Computed values

Compound, Symmetry, Functional, Remark, Highest zone-center phonon frequency [cm-1]
FrK2NbO4, I-42m, PET-MAD-S 1.6 (machine-learned potential), without LO-TO splitting, 780
TiSn4S9Se, Cm, PET-OMat-S+D3(BJ) (machine-learned potential), without LO-TO splitting, 342